Computed values

B3LYP-D4/C-PCM with no outer waters predicts that [Ti(H3SiO4)2(H2O)4]2+ (solvent: water) (octahedral, singlet, ligand bound by 2 O, protonated at O ×6; ligand, in any protonation state: silicate) has a distance between titanium and the coordinating oxygen of the ligand of 1.789 angstrom, a shortest Ti–OH2 bond length of 2.053 angstrom and a longest Ti–OH2 bond length of 2.109 angstrom.